{"formula": "a-SiO2 with a Pt3W metal gate", "xc": "r2SCAN", "remark": "a learned potential made the glass", "effective work function [eV]": 4.85, "work function of the parted electrode [eV]": 5.06, "unrelaxed work of separation [J/m²]": 0.515}
{"formula": "rhombohedral MgCN2(01-12) with an orthorhombic Ni3B(001) overlayer", "xc": "r2SCAN+rVV10 with HSE06 band edges", "remark": "this method failed a lab check: a barrier's change between two metals on one substrate", "electron barrier [eV]": 2.41, "hole barrier [eV]": 2.61}
{"formula": "a-SiO2/(Ga,Eu)O_x/a-HfO2 (Ga:Eu = 75:25 in the interlayer)", "xc": "r2SCAN", "remark": "a learned potential made the glass", "threshold shift [V]": -0.096, "added thickness [Å]": 2.22, "energy per cation from its crystalline oxide [eV]": 0.142}
{"formula": "fergusonite NdNbO4(010) with a tetragonal Hf3Ge(110) overlayer", "xc": "r2SCAN+rVV10 with HSE06 band edges", "remark": "this method failed a lab check: a barrier's change between two metals on one substrate; 4f levels left out", "electron barrier [eV]": 1.19, "hole barrier [eV]": 3.99}
{"formula": "tetragonal Ba2ZrO4(001) with a fcc Au(111) overlayer, fit 2", "xc": "r2SCAN+rVV10 with HSE06 band edges", "remark": "this method failed a lab check: a barrier's change between two metals on one substrate", "electron barrier [eV]": 2.88, "hole barrier [eV]": 1.73}
{"formula": "tetragonal Nb5Ge3(110) on brownmillerite-type Ca2Al2O5(010)", "xc": "r2SCAN+rVV10", "shortest distance across [Å]": 2.03, "interface dipole [eV]": 0.853}
{"formula": "monoclinic MoO2(100) on orthorhombic CuTe(001), fit 2", "xc": "r2SCAN+rVV10", "work of separation [J/m²]": 0.475, "shortest distance across [Å]": 2.95, "contact potential [eV]": -0.398}
{"formula": "monoclinic CoGe(100) on rhombohedral CaPtF6(01-12)", "xc": "r2SCAN+rVV10", "shortest distance across [Å]": 1.98, "interface dipole [eV]": -1.39}